Calculated properties

| formula | symmetry | case | functional | theoretical minimum vertical band gap [eV] |
|---|---|---|---|---|
| Zn3InGaO6 | R3m, #160 | pressurized to 12 GPa | r2SCAN+rVV10 | 1.653 |